Computed values

Task: estimate the TM result for CaLa5S8 (space group I-4).
Answer: D(E) averaged from about 0.4 eV below to about 0.4 eV above EF 0.515 states/eV per atom

Q: What does N12 give for Bi2 S3 Sb1 Sc6 (space group C2/m) (with the lattice vectors of Sc₆Bi₂SbSe₃)?
A: The D(E) averaged from about 0.4 eV below to about 0.4 eV above EF is 0.566 states/eV per atom.

Task: estimate the r²SCAN+rVV10 result for K2 N2 Ti1 (space group P3̄m1) (biaxially strained by -1.2% in the (0001) plane).
Answer: D(E) averaged from about 0.2 eV below to about 0.2 eV above EF 0.433 states/eV per atom, E(ε) − E(0) 3.294 meV per atom and average of the two in-plane principal stresses (tension taken as positive) -2.390 GPa

Task: estimate the PBEsol result for Al1 Fe1 O3 (space group R3c) (remark: not the ground state).
Answer: ΔHf -2.11 eV per atom

Task: estimate the r2SCAN result for Hg1 Mg1 Pd2 Sr1 (space group I4̄m2).
Answer: D_calc 7.814 g/cc, average distance from each atom to its closest neighbor 2.817 Å, lattice parameter a 4.283 Å, unit cell dimension c 12.17 Å and avg. NN distance at the Hg site (4 neighbors) 2.748 Å

Task: estimate the RS-DDH result for Bi2 Ca5 O2 (space group P4/mmm) ((001) plane strained biaxially by +3.6%, remaining dimensions unchanged).
Answer: calculated band gap Eg 1.44 eV

Q: What does mBJ give for Ge1 Pt1 Te1 (space group Pca2₁)?
A: The calculated band gap Eg is 0.19 eV.

Q: What does PBEsol give for ordered In₀.₅Ga₀.₅Se₀.₂₅Te₀.₇₅ (space group Fmm2)?
A: The lattice parameter a is 6.568 Å, the unit cell dimension b is 11.50 Å, the unit cell dimension c is 11.63 Å, the D_calc is 6.283 g/cc and the average distance from each atom to its closest neighbor is 2.737 Å.